Computed values

Compound	Symmetry	Method	Formation energy per atom [eV per atom]
Y2AgGa8	P4/mmm	r2SCAN	-0.35
Sr2Zn3Al5	P-4m2	r2SCAN	-0.28
tetragonal RhGa5	I4/mcm, tetragonal	r2SCAN	-0.32
rhombohedral AgCu8Se6	R-3, rhombohedral	r2SCAN	-0.12
hexagonal BaCaReN3	P63/mmc, hexagonal	r2SCAN	-0.98
tetragonal Ni2PtZn	I4/mmm, tetragonal	r2SCAN	-0.22
hexagonal ordered KZnAs0.5P0.5	P-6m2, hexagonal	r2SCAN+rVV10	-0.58
monoclinic Sc2IrGe3	Cm, monoclinic	r2SCAN	-0.71